{"compound": "GaN", "system": "H_{i}-v_{N}, net spin 0 μB at charge +2 and 1 μB at charge +1", "method": "DD-r2SCAN + one-dimensional multiphonon theory with HSE06 coupling", "remark": "one charge is never the lowest (negative U); one vibration describes it poorly; such values missed their lab check badly, and real capture can be far faster", "direct multiphonon hole capture cross-section at 300 K, charge state +1 [cm²]": 7e-24}